Task: estimate the r2SCAN+rVV10 result for a surface Si atom (bonded to 3 O, and to O of the adsorbate; 1.6 Å below the adsorbate-free surface's top heavy atom) beside reacted CO (turned into CH2NO (with NH2 from the slab, on Si)) on NH2-terminated α-cristobalite SiO2(101) (4.9 NH2/nm²) (coverage 0.61 × 10¹⁴ cm⁻²) (remark: one of several forms of this termination; the surface is metastable, as it has a lower form; other products may be lower).
Answer: shortest bond length Si-O 1.60 Å, longest bond length Si-O 1.61 Å and bond length Si-O (to the adsorbate) 1.65 Å